DFT results

- hydroxylated (-111) face of monoclinic-phase HfO2 bearing 2.3 terminal and 2.3 bridging OH groups per square nanometer, C atom (in C12H15HfO; bonded to 3 H and C; one of 2 alike) of the adsorbed product of the step O-Hf(MeCp)2(OMe)* + H2O → O-Hf(MeCp)2(OH)* + MeOH (earlier: Hf(MeCp)2Me(OMe) binds at O-H and loses Me as CH4), at a coverage of 0.76/nm²: r2SCAN ΔSCF on r2SCAN+rVV10 geometries (remark: its lab check passed, but had no case like this; the product may have lower forms) C 1s core-electron binding energy (CEBE) from the adsorbate-free substrate's vacuum level on a scale anchored to one measured line 290.34 eV
- a regular Si atom (as a self-trapping site) near the interface of HfO2/SiO2 on Si(001), 0.9 Å into the amorphous SiO2 from interface 3, the second interface of SiO2 with HfO2, at a site bonded to 4 O, Fermi level at the VBM of Si: HISS (remark: one site in one model; not checked against measurements) charge-state 0 formation energy measured from the as-built neutral site 0.00 eV
- W2N (I41/amd, #141), randomly distributed substitutional Si on W sites, 3.1 defects per 100 lattice sites, i.e. 5% of the W sublattice: r2SCAN on PBEsol geometries (remark: many defects may have changed form on relaxing) approximate W share of the projected DOS at the Fermi level 93 %, approximate N share of the projected DOS at the Fermi level 7 %, approximate Si share of the projected DOS at the Fermi level 1 %
- antipolar orthorhombic (Pbca) Hf0.5Zr0.5O2 with Al on 6.25% of the cation sites and compensating vacancies on 1.56% of the O sites, clamped to the polar phase's (001) plane at +2% biaxial strain, in its own lowest orientation, one quasi-random Hf15Zr15Al2O63 cell: r2SCAN+rVV10 crystal volume per cation-sublattice site 33.64 Å³, half the trace of the in-plane stress tensor (tensile positive) 7.5 GPa
- reaction Al(CH3)2(Cp)* → Al(CH3)(Cp)* + CH3* on Al/Co-terminated CoAl(110): harmonic transition-state theory on RPBE//rev-vdW-DF2 (remark: no saddle, as the path falls straight to the products) log10 of the reverse rate constant in s⁻¹ at 300 °C, per site at unit coverages -0.1, log10 of the fraction of gas-phase collisions with the surface that lead to reaction at 300 °C -8.3
- bare, unpassivated (0001) surface of the α polymorph of Al2O3, C atom (bonded to 2 C and N) of intact adsorbed aniline, at a coverage of 0.73/nm²: PBEsol ΔSCF on r2SCAN+rVV10 geometries C 1s core-electron binding energy (CEBE) from the adsorbate-free substrate's vacuum level on a scale anchored to one measured line 291.95 eV
- aqueous In(OH)F(H2O)-NHIn(OH)2(H2O) + HF2⁻ reaction (In–N cleavage, InN cluster model), explicit solvation by 3 further H2O, 1 mol dm⁻³ etchant, mechanism in which the metal first coordinates the new ligand: LC-ωPBE-D3(BJ)/SMD//B3LYP-D4 (remark: this method missed its lab check; the change with temperature is unreliable; the metal has fewer neighbors than in many solids, so may react far more easily than its film; the metal may hold too few waters; ωB97M-V's barriers on metals are below measured ones; forms with a further bridge, which can be much lower, were left out) lg(k/s⁻¹) per bond from Eyring theory at 80 °C and c(etchant) = 1 mol/L 1.9
- the reaction Ti(N(CH3)2)2Cl2* → Ti(CH3NCH2)(N(CH3)2)Cl2* + H* on N/Ti-terminated TiN(100): optB88-vdW//rev-vdW-DF2 (remark: the same calculation in rev-vdW-DF2 missed its lab check; the barrier may be too low, as DFT didn't follow the whole path) transition-state energy relative to the adsorbed reactant 1.74 eV, apparent activation barrier, referenced to the gas-phase reactant -1.88 eV